DFT (PBEsol) gives SnSSe (space group I41md, No. 109) (+1.5% uniaxial deformation along [110]) a volume of 24.9 A^3/atom.
HISS gives yttrium scandium oxide (Y3ScO) (space group Pm-3m, No. 221) a volume of 23.6 A^3/atom.
DFT-LDA predicts that antiperovskite Ba3SnO (remark: without LO-TO splitting) has a highest phonon wavenumber at q = 0 (without LO–TO splitting) of 188 cm⁻¹.
r2SCAN meta-GGA predicts that Si2Ge3C (space group Imm2, No. 44) (under biaxial strain of -0.5% in the (001) plane) has a density of states N(E) averaged over approximately EF ± 0.2 eV of 0.026 states/eV per atom, an elastic strain energy of 0.556 meV per atom and a mean in-plane normal stress in the tension-positive convention of -0.998 GPa.
DFT (PBEsol) gives SrPbBr2Cl2 (space group P-4m2, No. 115) a theoretical energy gap of 2.78 eV.
HSE06 hybrid DFT gives ordered Ge0.75Si0.25 (space group Pmma, No. 51) a theoretical energy gap of 0.90 eV.
r2SCAN meta-GGA predicts that Rb2As2Cl3F5 (space group P1, No. 1) has a ΔHf of -2.10 eV atom⁻¹.
DFT (PBEsol) predicts that Sc2Ag3 (space group I4/mmm) has a C33 of 137.5 GPa, a C44 of 49.01 GPa, a free-carrier plasma energy averaged over all directions of 4.140 eV, an in-plane Drude plasma frequency of 4.196 eV, an unscreened plasma frequency along c of 4.026 eV and an orientationally averaged ρλ figure of merit of 12.90 10⁻¹⁶ Ω m².
PET-MAD-S 1.6 (machine-learned potential) predicts that In2Ga3As4P (space group I-4m2, No. 119) has a C44 of 45.75 GPa, a ν (Hill average) of 0.259, a Vickers hardness (empirical model) of 5.310 GPa, a longitudinal wave velocity of the polycrystalline aggregate of 4.551 km/s, a speed of sound (shear waves, polycrystal) of 2.596 km/s and a Debye temperature from elastic constants of 295.8 K.
DFT (PBEsol) predicts that gold gallium aluminum oxide (Au2GaAlO4) (space group P-6m2, No. 187) has a lowest optical phonon frequency at Γ (imaginary shown as negative) of 25.45 cm⁻¹, a direction-averaged lattice contribution to the thermal conductivity at 300 K of 22.88 W/mK, a lattice thermal conductivity perpendicular to the c axis at 300 K of 24.96 W/mK, a c-axis phonon thermal conductivity κph at T = 300 K of 18.71 W/mK and an average κL at 300 K (isotopically pure) of 22.99 W/mK.
DFT (PBEsol) predicts that BaSrPt2Ga2Sn4 (space group Amm2, No. 38) has an incompressibility of 70 GPa.
AM05 gives calcium magnesium selenide (CaMgSe2) (space group R-3m, No. 166) a ΔHf of -1.68 eV atom⁻¹.
PET-OMAD-S (machine-learned potential) predicts that PtSi3C3Sn (space group Pm, No. 6) has a lowest optical phonon frequency at Γ (imaginary shown as negative) of 80.30 cm⁻¹.
HSE06 hybrid DFT gives Li2ScTlS2Se2 (space group P1) a lowest optical phonon frequency at Γ (imaginary shown as negative) of 66.22 cm⁻¹.
MGGAC predicts that RbFeF6 (space group R-3m) has a total magnetic moment per atom of 0.37 μB/atom.
DFT (PBEsol) predicts that Zn3InGaO6 (space group R3m) has a ΔHf of -1.62 eV atom⁻¹.